{"compound": "PbPd₆MgB", "space_group": "P4/nmm, tetragonal", "method": "a learned potential, quasi-harmonic to first order, on a structure that the potential relaxed and DFT didn't", "average linear thermal expansion coefficient at 300 K (machine-learning potential) [10⁻⁶/K]": 11.6, "mean linear thermal expansion coefficient from 300 to 1000 K predicted by a machine-learning potential [10⁻⁶/K]": 12.2, "Grüneisen γ (300 K, ML potential)": 2.12, "constant-volume temperature derivative of pressure at 300 K from a machine-learned force field [MPa/K]": 5.43, "a-axis CTE at 300 K (MLIP) [10⁻⁶/K]": 11.6, "coefficient of thermal expansion in the b direction at 300 K calculated with a machine learning interatomic potential [10⁻⁶/K]": 11.6}
{"compound": "YbTiN2", "space_group": "R-3m", "method": "PET-OMat, quasi-harmonic to first order (on a structure that the potential relaxed and DFT didn't)", "average linear thermal expansion coefficient at 300 K (machine-learning potential) [10⁻⁶/K]": 8.9, "mean linear thermal expansion coefficient from 300 to 1000 K predicted by a machine-learning potential [10⁻⁶/K]": 10.2, "Grüneisen γ (300 K, ML potential)": 1.91, "a-axis CTE at 300 K (MLIP) [10⁻⁶/K]": 9.3, "coefficient of thermal expansion in the b direction at 300 K calculated with a machine learning interatomic potential [10⁻⁶/K]": 9.3, "coefficient of linear thermal expansion parallel to c at 300 K (machine learning force field) [10⁻⁶/K]": 8.1}
{"compound": "CuF₂", "space_group": "Pbca, orthorhombic", "method": "a learned potential, quasi-harmonic to first order, on a structure that the potential relaxed and DFT didn't", "average linear thermal expansion coefficient at 300 K (machine-learning potential) [10⁻⁶/K]": 20.6, "Grüneisen γ (300 K, ML potential)": 1.16, "constant-volume temperature derivative of pressure at 300 K from a machine-learned force field [MPa/K]": 3.71, "a-axis CTE at 300 K (MLIP) [10⁻⁶/K]": 4.3, "coefficient of thermal expansion in the b direction at 300 K calculated with a machine learning interatomic potential [10⁻⁶/K]": 13.6, "coefficient of linear thermal expansion parallel to c at 300 K (machine learning force field) [10⁻⁶/K]": 43.8}
{"compound": "Ag₂Mg₂La", "space_group": "I4/mmm, tetragonal", "method": "PET-MAD, quasi-harmonic to first order (on a structure that the potential relaxed and DFT didn't)", "average linear thermal expansion coefficient at 300 K (machine-learning potential) [10⁻⁶/K]": 16.4, "Grüneisen γ (300 K, ML potential)": 1.74, "a-axis CTE at 300 K (MLIP) [10⁻⁶/K]": 14.8, "coefficient of thermal expansion in the b direction at 300 K calculated with a machine learning interatomic potential [10⁻⁶/K]": 14.8, "coefficient of linear thermal expansion parallel to c at 300 K (machine learning force field) [10⁻⁶/K]": 19.4}
{"compound": "Au₄BaSi", "space_group": "P6/mmm, hexagonal", "method": "a learned potential, quasi-harmonic to first order, on a structure that the potential relaxed and DFT didn't", "average linear thermal expansion coefficient at 300 K (machine-learning potential) [10⁻⁶/K]": 16.2, "Grüneisen γ (300 K, ML potential)": 2.42, "constant-volume temperature derivative of pressure at 300 K from a machine-learned force field [MPa/K]": 4.63, "a-axis CTE at 300 K (MLIP) [10⁻⁶/K]": 21.4, "coefficient of thermal expansion in the b direction at 300 K calculated with a machine learning interatomic potential [10⁻⁶/K]": 21.4, "coefficient of linear thermal expansion parallel to c at 300 K (machine learning force field) [10⁻⁶/K]": 5.7}
{"compound": "LuIr2In", "space_group": "Fm-3m", "method": "a learned potential, quasi-harmonic to first order, on a structure that the potential relaxed and DFT didn't", "average linear thermal expansion coefficient at 300 K (machine-learning potential) [10⁻⁶/K]": 8.5, "mean linear thermal expansion coefficient from 300 to 1000 K predicted by a machine-learning potential [10⁻⁶/K]": 8.8, "Grüneisen γ (300 K, ML potential)": 1.97, "constant-volume temperature derivative of pressure at 300 K from a machine-learned force field [MPa/K]": 4.55, "a-axis CTE at 300 K (MLIP) [10⁻⁶/K]": 8.5, "coefficient of thermal expansion in the b direction at 300 K calculated with a machine learning interatomic potential [10⁻⁶/K]": 8.5}
{"compound": "Al3VO7", "space_group": "R3m", "method": "PET-OMat, quasi-harmonic to first order (on a structure that the potential relaxed and DFT didn't)", "average linear thermal expansion coefficient at 300 K (machine-learning potential) [10⁻⁶/K]": 1.4, "mean linear thermal expansion coefficient from 300 to 1000 K predicted by a machine-learning potential [10⁻⁶/K]": 3.0, "Grüneisen γ (300 K, ML potential)": 0.25, "a-axis CTE at 300 K (MLIP) [10⁻⁶/K]": 1.0, "coefficient of thermal expansion in the b direction at 300 K calculated with a machine learning interatomic potential [10⁻⁶/K]": 1.0, "coefficient of linear thermal expansion parallel to c at 300 K (machine learning force field) [10⁻⁶/K]": 2.2}
{"compound": "BiPbPd₃Dy₂", "space_group": "R3m, rhombohedral", "method": "a learned potential, quasi-harmonic to first order, on a structure that the potential relaxed and DFT didn't", "average linear thermal expansion coefficient at 300 K (machine-learning potential) [10⁻⁶/K]": 13.5, "mean linear thermal expansion coefficient from 300 to 1000 K predicted by a machine-learning potential [10⁻⁶/K]": 13.7, "Grüneisen γ (300 K, ML potential)": 2.07, "constant-volume temperature derivative of pressure at 300 K from a machine-learned force field [MPa/K]": 3.88, "a-axis CTE at 300 K (MLIP) [10⁻⁶/K]": 17.1, "coefficient of thermal expansion in the b direction at 300 K calculated with a machine learning interatomic potential [10⁻⁶/K]": 17.1}
{"compound": "Mo₂P₃", "space_group": "P-6m2, hexagonal", "method": "a learned potential, quasi-harmonic to first order, on a structure that the potential relaxed and DFT didn't", "average linear thermal expansion coefficient at 300 K (machine-learning potential) [10⁻⁶/K]": 4.8, "mean linear thermal expansion coefficient from 300 to 1000 K predicted by a machine-learning potential [10⁻⁶/K]": 5.5, "Grüneisen γ (300 K, ML potential)": 1.08, "constant-volume temperature derivative of pressure at 300 K from a machine-learned force field [MPa/K]": 2.41, "a-axis CTE at 300 K (MLIP) [10⁻⁶/K]": 5.3, "coefficient of thermal expansion in the b direction at 300 K calculated with a machine learning interatomic potential [10⁻⁶/K]": 5.3}
{"compound": "Zr5CoBi3", "space_group": "P63/mcm", "method": "a learned potential, quasi-harmonic to first order, on a structure that the potential relaxed and DFT didn't", "average linear thermal expansion coefficient at 300 K (machine-learning potential) [10⁻⁶/K]": 10.6, "mean linear thermal expansion coefficient from 300 to 1000 K predicted by a machine-learning potential [10⁻⁶/K]": 10.9, "Grüneisen γ (300 K, ML potential)": 1.92, "constant-volume temperature derivative of pressure at 300 K from a machine-learned force field [MPa/K]": 3.59, "a-axis CTE at 300 K (MLIP) [10⁻⁶/K]": 9.4, "coefficient of thermal expansion in the b direction at 300 K calculated with a machine learning interatomic potential [10⁻⁶/K]": 9.4}
{"compound": "AgCaSb", "space_group": "P6₃mc, hexagonal", "method": "a learned potential, quasi-harmonic to first order, on a structure that the potential relaxed and DFT didn't", "average linear thermal expansion coefficient at 300 K (machine-learning potential) [10⁻⁶/K]": 19.8, "Grüneisen γ (300 K, ML potential)": 2.01, "constant-volume temperature derivative of pressure at 300 K from a machine-learned force field [MPa/K]": 3.30, "a-axis CTE at 300 K (MLIP) [10⁻⁶/K]": 8.9, "coefficient of thermal expansion in the b direction at 300 K calculated with a machine learning interatomic potential [10⁻⁶/K]": 8.9, "coefficient of linear thermal expansion parallel to c at 300 K (machine learning force field) [10⁻⁶/K]": 41.7}
{"compound": "OsV₁₄Sb", "space_group": "Pm-3m, cubic", "method": "a learned potential, quasi-harmonic to first order, on a structure that the potential relaxed and DFT didn't", "average linear thermal expansion coefficient at 300 K (machine-learning potential) [10⁻⁶/K]": 7.5, "mean linear thermal expansion coefficient from 300 to 1000 K predicted by a machine-learning potential [10⁻⁶/K]": 8.0, "Grüneisen γ (300 K, ML potential)": 1.48, "constant-volume temperature derivative of pressure at 300 K from a machine-learned force field [MPa/K]": 4.03, "a-axis CTE at 300 K (MLIP) [10⁻⁶/K]": 7.5, "coefficient of thermal expansion in the b direction at 300 K calculated with a machine learning interatomic potential [10⁻⁶/K]": 7.5}
{"compound": "PtW₃", "space_group": "P2₁/m, monoclinic", "method": "a learned potential, quasi-harmonic to first order, on a structure that the potential relaxed and DFT didn't", "average linear thermal expansion coefficient at 300 K (machine-learning potential) [10⁻⁶/K]": 5.1, "mean linear thermal expansion coefficient from 300 to 1000 K predicted by a machine-learning potential [10⁻⁶/K]": 5.3, "Grüneisen γ (300 K, ML potential)": 1.89, "constant-volume temperature derivative of pressure at 300 K from a machine-learned force field [MPa/K]": 4.82}
{"compound": "Y₂Yb₂Sb₃", "space_group": "I2₁3, cubic", "method": "a learned potential, quasi-harmonic to first order, on a structure that the potential relaxed and DFT didn't", "average linear thermal expansion coefficient at 300 K (machine-learning potential) [10⁻⁶/K]": 13.2, "mean linear thermal expansion coefficient from 300 to 1000 K predicted by a machine-learning potential [10⁻⁶/K]": 13.4, "Grüneisen γ (300 K, ML potential)": 1.56, "constant-volume temperature derivative of pressure at 300 K from a machine-learned force field [MPa/K]": 2.25, "a-axis CTE at 300 K (MLIP) [10⁻⁶/K]": 13.2, "coefficient of thermal expansion in the b direction at 300 K calculated with a machine learning interatomic potential [10⁻⁶/K]": 13.2}
{"compound": "NiCoMn2O6", "space_group": "R3", "method": "PET-OMat, quasi-harmonic to first order (on a structure that the potential relaxed and DFT didn't)", "average linear thermal expansion coefficient at 300 K (machine-learning potential) [10⁻⁶/K]": 7.9, "mean linear thermal expansion coefficient from 300 to 1000 K predicted by a machine-learning potential [10⁻⁶/K]": 9.8, "Grüneisen γ (300 K, ML potential)": 1.23, "a-axis CTE at 300 K (MLIP) [10⁻⁶/K]": 10.7, "coefficient of thermal expansion in the b direction at 300 K calculated with a machine learning interatomic potential [10⁻⁶/K]": 10.7, "coefficient of linear thermal expansion parallel to c at 300 K (machine learning force field) [10⁻⁶/K]": 2.5}
{"compound": "monoclinic LiMnO2", "space_group": "C2/m", "method": "a learned potential, quasi-harmonic to first order, on a structure that the potential relaxed and DFT didn't", "average linear thermal expansion coefficient at 300 K (machine-learning potential) [10⁻⁶/K]": 21.9, "Grüneisen γ (300 K, ML potential)": 1.88, "constant-volume temperature derivative of pressure at 300 K from a machine-learned force field [MPa/K]": 6.51}